{"formula": "Cd₂In₃GaS₈", "sg": "C2, #5", "xc": "PET-MAD-S 1.6 (machine-learned potential)", "ΔH_f [eV atom⁻¹]": -0.79}
{"formula": "Sc6GaTe2", "sg": "P-62m", "xc": "PET-OMat-S (machine-learned potential)", "ΔH_f [eV atom⁻¹]": -0.72}
{"formula": "BiSbSeTe2", "sg": "R3m", "xc": "revPBE+D3(BJ)", "remark": "doubtful: it includes the strain energy of another functional's geometry", "ΔH_f [eV atom⁻¹]": -0.24}
{"formula": "bulk Janus 3R-MoSSe", "xc": "PBE+D3(BJ)", "ΔH_f [eV atom⁻¹]": -0.85}
{"formula": "La₂NiSi₃", "sg": "P6̄m2, #187", "xc": "SevenNet-l3i5 (machine-learned potential)", "ΔH_f [eV atom⁻¹]": -0.72}
{"formula": "Cd2Zn3Te5", "sg": "I-4m2", "xc": "SevenNet-l3i5 (machine-learned potential)", "ΔH_f [eV atom⁻¹]": -0.47}
{"formula": "Ta₃ZrNb₂N₃", "sg": "Cm, #8", "xc": "MACE-MPA-0 (machine-learned potential)", "ΔH_f [eV atom⁻¹]": -0.95}
{"formula": "MgCd₂C₃N₆", "sg": "C2/m, #12", "xc": "SevenNet-0 (machine-learned potential)", "ΔH_f [eV atom⁻¹]": -0.23}
{"formula": "GaScAl₂B₂N₆", "sg": "Cm, #8", "xc": "DFT-PBE", "ΔH_f [eV atom⁻¹]": -0.90}
{"formula": "TaW6", "sg": "Fmmm", "xc": "DFT-PBEsol", "ΔH_f [eV atom⁻¹]": -0.04}
{"formula": "Ga₅AlN₃As₃", "sg": "Pm, #6", "xc": "DFT-PBE", "remark": "doubtful: it includes the strain energy of another functional's geometry", "ΔH_f [eV atom⁻¹]": -0.13}
{"formula": "Fe₃Ni₂", "sg": "R3̄m, #166", "xc": "DFT-PBEsol", "remark": "doubtful: it includes the strain energy of another functional's geometry", "ΔH_f [eV atom⁻¹]": 0.09}
{"formula": "Rb₄PdPtC₄", "sg": "C2/m, #12", "xc": "PET-MAD-S 1.6+D3(BJ) (machine-learned potential)", "ΔH_f [eV atom⁻¹]": -0.11}
{"formula": "Nb₂C", "sg": "P3̄m1, #164", "xc": "DFT-PBEsol", "ΔH_f [eV atom⁻¹]": -0.55, "measured": "Nb2C (phase not stated): formation enthalpy -190 kJ/mol (298 K)"}
{"formula": "PtRhCo₄Ni₂Al₈", "sg": "I4/mmm, #139", "xc": "MACE-MPA-0 (machine-learned potential)", "ΔH_f [eV atom⁻¹]": -0.72}
{"formula": "La₃ScO₆", "sg": "R3, #146", "xc": "PW91", "remark": "doubtful: it includes the strain energy of another functional's geometry", "ΔH_f [eV atom⁻¹]": -3.50}
{"formula": "wurtzite BeO", "xc": "SevenNet-0 (machine-learned potential)", "ΔH_f [eV atom⁻¹]": -2.77, "measured": "formation enthalpy -611 kJ/mol (298 K)"}
{"formula": "Tl₂SnF₆", "sg": "P3̄m1, #164", "xc": "PBE+SOC", "remark": "doubtful: it includes the strain energy of another functional's geometry", "ΔH_f [eV atom⁻¹]": -2.25}
{"formula": "Y₂Sc₂InN₅", "sg": "C2/m, #12", "xc": "PET-MAD-S 1.6+D3(BJ) (machine-learned potential)", "ΔH_f [eV atom⁻¹]": -1.73}
{"formula": "MgZnSn₂O₆", "sg": "R3, #146", "xc": "DFT-PBE", "remark": "doubtful: it includes the strain energy of another functional's geometry", "ΔH_f [eV atom⁻¹]": -1.78}
{"formula": "zinc-blende GaAs", "xc": "PET-OMAD-S (machine-learned potential)", "ΔH_f [eV atom⁻¹]": -0.31, "measured": "formation enthalpy -71 kJ/mol (298 K)"}
{"formula": "MgTaNbO₆", "sg": "P4̄2₁m, #113", "xc": "MACE-MPA-0 (machine-learned potential)", "ΔH_f [eV atom⁻¹]": -2.91}
{"formula": "Pb₆S₅Se", "sg": "C2/m, #12", "xc": "PET-OMat-S (machine-learned potential)", "ΔH_f [eV atom⁻¹]": -0.55}
{"formula": "Pd₂GaSb", "sg": "Pmn2₁, #31", "xc": "DFT-PBEsol", "ΔH_f [eV atom⁻¹]": -0.54}